First-principles data

pucherite (BiVO₄), Pb dopant on a Bi site (Pb_{Bi})
functional: r²SCAN with HSE06 band edges
PL FWHM (300 K, electron capture, initial charge 0): 0.51 eV

3R-MoSe₂, native Mo interstitial (Moᵢ)
functional: r²SCAN+rVV10 with HSE06 band edges
(2+/3+) defect level above the top of the valence band: 0.10 eV
(2+/3+) defect level below the bottom of the conduction band: 1.31 eV
(+/2+) defect level above the top of the valence band: 0.31 eV
(+/2+) defect level below the bottom of the conduction band: 1.10 eV
(0/+) defect level above the top of the valence band: 0.93 eV
(0/+) defect level below the bottom of the conduction band: 0.48 eV

Y2Rh2In [Immm], (001) surface, ending in Y over Rh2In
functional: r2SCAN
average surface stress (f_xx + f_yy)/2 (positive in tension): 2.0 N/m

(1 0 0)-oriented C₂H₆O₆P₂Pu surface [P2₁/c], H termination above 2 H, from the bulk band edges
functional: r²SCAN+rVV10
E_vac − E_VBM: 5.83 eV

Cu3Sn [P63/mmc], (0001) surface, ending in Cu3Sn over Cu3Sn
functional: r2SCAN
work function Φ: 4.65 eV

β-SiC, C-on-Si antisite next to an Al dopant on a Si site (CSi–AlSi)
functional: r2SCAN
E(d = 4.36 Å) − E(nearest pair) for q = -1 (lowest found): 0.00 eV

LaCuTeS [P21/c], F on S's site, in the growth that favours it most
functional: r²SCAN with HSE06 band edges
formation energy at the VBM for charge state +1: 0.93 eV
formation energy at the VBM for charge state 0: 1.98 eV

wurtzite AlN [P63mc], Ti on Al's site next to interstitial H
functional: PBE0
E_b (positive = bound) for Ti_{Al}• + Hᵢ• → (Ti_{Al}–Hᵢ)••: -0.59 eV
E_b (positive = bound) for Ti_{Al}• + Hᵢ′ → (Ti_{Al}–Hᵢ)×: 1.33 eV
E_b (positive = bound) for Ti_{Al}× + Hᵢ′ → (Ti_{Al}–Hᵢ)′: 0.73 eV
E_b (positive = bound) for Ti_{Al}′ + Hᵢ′ → (Ti_{Al}–Hᵢ)′′: 0.09 eV